{"compound": "TiTaRu2 intermetallic", "space_group": "Fm-3m", "system": "neutral tantalum vacancy, Ta-rich", "method": "r2SCAN meta-GGA", "formation energy E_f [eV]": 1.0}
{"compound": "paramontroseite VO2", "space_group": "Pnma", "system": "neutral oxygen vacancy, O-rich", "method": "r2SCAN meta-GGA", "formation energy E_f [eV]": 2.8}
{"compound": "ilmenite-type ZnTiO3", "space_group": "R-3", "system": "neutral Ti vacancy, Ti-rich", "method": "r2SCAN meta-GGA", "formation energy E_f [eV]": 13.6}
{"compound": "rubidium hafnium titanium nitride RbHfTiN3", "space_group": "Cmcm", "system": "neutral nitrogen vacancy, N-rich", "method": "r2SCAN meta-GGA", "formation energy E_f [eV]": 3.5}
{"compound": "Sr2MgTeO6", "space_group": "C2/m", "system": "neutral oxygen vacancy, O-rich", "method": "r2SCANh", "formation energy E_f [eV]": 3.9}
{"compound": "MgPt7 intermetallic", "space_group": "Fm-3m", "system": "neutral platinum vacancy, Pt-rich", "method": "r2SCAN meta-GGA", "formation energy E_f [eV]": 1.0}
{"compound": "calcium lead selenide CaPbSe2", "space_group": "R-3m", "system": "neutral lead vacancy, Pb-rich", "method": "r2SCAN+rVV10", "formation energy E_f [eV]": 2.3}
{"compound": "Cu3Ag intermetallic", "space_group": "P4/nmm", "system": "neutral copper vacancy, Cu-rich", "method": "r2SCAN meta-GGA", "formation energy E_f [eV]": 0.8}
{"compound": "calcium zinc nitride Ca2ZnN2", "space_group": "I4/mmm", "system": "neutral zinc vacancy, Zn-rich", "method": "r2SCAN meta-GGA", "formation energy E_f [eV]": 2.9}
{"compound": "InAsS3", "space_group": "Cmc21", "system": "neutral sulfur vacancy, S-rich", "method": "HSE06+D3", "formation energy E_f [eV]": 2.1}
{"compound": "silver cadmium gallium selenide AgCd2GaSe4", "space_group": "Cm", "system": "neutral selenium vacancy, Se-rich", "method": "r2SCAN+rVV10", "formation energy E_f [eV]": 1.5}
{"compound": "Ge2AsTe4", "space_group": "C2/m", "system": "neutral germanium vacancy, Ge-rich", "method": "r2SCAN+rVV10", "formation energy E_f [eV]": 0.1}
{"compound": "CaIrCu intermetallic", "space_group": "Imma", "system": "neutral copper vacancy, Cu-rich", "method": "r2SCAN meta-GGA", "formation energy E_f [eV]": 1.2}
{"compound": "mercury platinum sulfide HgPt2S3", "space_group": "P-3m1", "system": "neutral platinum vacancy, Pt-rich", "method": "r2SCAN meta-GGA", "formation energy E_f [eV]": 1.3}
{"compound": "chalcopyrite ZnSiSb2", "system": "neutral zinc vacancy, Zn-rich", "method": "r2SCAN+rVV10", "formation energy E_f [eV]": 1.3}
{"compound": "ilmenite CdSnO3", "space_group": "R-3", "system": "neutral tin vacancy, Sn-rich", "method": "r2SCAN meta-GGA", "formation energy E_f [eV]": 10.5}
{"compound": "calcium gallium nitride Ca4Ga2N", "space_group": "I41/amd", "system": "neutral nitrogen vacancy, N-rich", "method": "r2SCAN meta-GGA", "formation energy E_f [eV]": 3.2}
{"compound": "alpha-MnS", "system": "neutral manganese vacancy, Mn-rich", "method": "r2SCAN+U+rVV10", "formation energy E_f [eV]": 3.2}
{"compound": "Rh2Al5 intermetallic", "space_group": "P63/mmc", "system": "neutral aluminum vacancy, Al-rich", "method": "r2SCAN meta-GGA", "formation energy E_f [eV]": 2.0}
{"compound": "magnesium vanadium oxide MgV4O10", "space_group": "P-1", "system": "neutral vanadium vacancy, V-rich", "method": "r2SCAN+U", "formation energy E_f [eV]": 6.9}
{"compound": "cadmium zinc telluride Cd3ZnTe4", "space_group": "I-42m", "system": "neutral cadmium vacancy, Cd-rich", "method": "r2SCAN+rVV10", "formation energy E_f [eV]": 2.7}
{"compound": "Sr3Ga3TaSi2O14", "space_group": "P321", "system": "neutral O vacancy, O-rich", "method": "r2SCAN meta-GGA", "formation energy E_f [eV]": 5.0}
{"compound": "SrGe2O5", "space_group": "Cmce", "system": "neutral oxygen vacancy, O-rich", "method": "r2SCAN meta-GGA", "formation energy E_f [eV]": 3.1}
{"compound": "manganese cobalt germanide Mn3Co4Ge", "space_group": "I4/mmm", "system": "neutral cobalt vacancy, Co-rich", "method": "r2SCAN meta-GGA", "formation energy E_f [eV]": 1.8}